| Compound | Space group | Theory | Density of states within about 0.4 eV of the Fermi level [states/eV per atom] |
|---|---|---|---|
| Zr2CN | P4/mmm | r²SCAN+SOC | 0.222 |